Simulation summary

crystal & symmetry & case & functional & remark & result \\
\hline
hexagonal GeO$_{2}$ & - & Y–Hf complex (YGe–HfGe) & DFT-HSE06 & Hf_Ge–Y_Ge(-1) is lower with its parts further apart; Y_Ge can rearrange into a lower defect & binding energy E$_{b}$ (energy released on pairing) for Hf$_\text{Ge}^{×}$ + Y$_\text{Ge}$′ → (Hf$_\text{Ge}$-Y$_\text{Ge}$)′ -0.23 eV \\
HfZrO$_{4}$ & No. 7 & Sr–Al complex (SrHf–AlHf), modeled as an ordered alloy & DFT-r2SCAN & the host may rearrange around Al_Hf–Sr_Hf(-1) & binding energy E$_{b}$ (energy released on pairing) for Al$_\text{Hf}$′ + Sr$_\text{Hf}^{×}$ → (Al$_\text{Hf}$-Sr$_\text{Hf}$)′ 1.47 eV \\